| compound | space group | case | theory | remark | density of electronic states g(E) within roughly 0.4 eV on either side of the Fermi level [states/eV per atom] |
|---|---|---|---|---|---|
| Sn6CuAu5 | P-3m1 | point defect Pd_Au (site 2 of 3), 20% Pd | DFT (PBE) | - | 0.385 |
| Ga4AsSb3 | R3m | S substituting for As, 1 in 4 | DFT (PBE) | - | 0.096 |
| Ga2Ta6ZnBe | Amm2 | - | DFT (PBE) | - | 0.513 |
| Re2C | P63/mmc | - | r²SCAN+D3(BJ) | - | 0.246 |
| Ta2NbTi2C5 | R3m | point defect P_C (site 3 of 5), 5% P | DFT (PBEsol) | - | 0.310 |
| Pt3Te5Se | R3 | neutral point defect Se_Te (site 1 of 3), 36-atom cell | DFT (PBE) | doubtful | 0.399 |
| AlTa3Si2C5 | Cm | - | DFT (PBE) | - | 0.175 |
| Rb2SbCl6 | Fm-3m | - | DFT-LDA | - | 0.254 |